When orthorhombic Ba3SnBr2 [Immm] is calculated with r2SCAN+rVV10, the real dielectric function ε1(633 nm) is 4.3 and the imaginary permittivity ε″ at 633 nm is 5.3.